1. NiAg2Al4 in I4mm, neutral missing Al atom (next to 4 Ni), 35-atom cell, μi = μi(pure element): r2SCAN meta-GGA (remark: doubtful) E_f 1.30 eV
2. Sn2SiN4 in Imma: AM05 direction-averaged hole mass mh (harmonic mean) 0.929 m_0, alloy formation enthalpy from the Fd-3m parent compounds Si3N4 and Sn3N4 123.0 meV/atom
3. Ga3NPAs in P3m1, neutral As interstitial, 36-atom cell, from the pure elements: DFT (PBEsol) (remark: doubtful: the cells may differ in a second way, such as a distortion that only some of them made, so their differences needn't come from the stated change) E_f -0.07 eV
4. HfPd2In in P4/mmm, (110) surface, 7.1 Å film: r2SCAN meta-GGA density of states within about 0.2 eV of the Fermi energy 0.599 states/eV per atom
5. RbO2, (100) film, about 10 Å thick, with Ba for the outermost Rb: DFT (PBEsol) work function 3.63 eV
6. CaAu6Zn6 in C2/m, Ga dopant on a Zn site (site 2 of 2), substituted fraction x = 1/12: HSE06 hybrid DFT density of states within about 0.4 eV of the Fermi energy 0.246 states/eV per atom
7. La2YSn in P4/mmm, neutral Y-on-Sn antisite defect, 32-atom cell, μi = μi(pure element): HSE06 hybrid DFT (remark: doubtful: it includes the strain energy of another functional's geometry) E_f 2.87 eV
8. ordered W0.5Mo1.5C in P2: DFT-LDA density of states within about 0.4 eV of the Fermi energy 0.553 states/eV per atom
9. (1 0 0)-oriented RbLiZnO2 surface in I-4m2, t_film = 7.0 Å: r2SCAN meta-GGA conduction band minimum below the vacuum level 2.15 eV
10. SrPdPO5 in C2/c: vdW-DF-C09 (remark: doubtful: a missing or small moment may come from starting with too little spin, or none) density of states within about 0.4 eV of the Fermi energy 0.520 states/eV per atom
11. Rb2SiH5F in I4mm: r2SCAN meta-GGA a 5.750 angstrom, c-axis length 8.276 angstrom
12. ordered BaMg0.5Zn1.5Al2 in P-4m2, neutral Zn-on-Al antisite defect (site 1 of 3), supercell size: 30 atoms: r2SCAN meta-GGA density of states within about 0.4 eV of the Fermi energy 0.499 states/eV per atom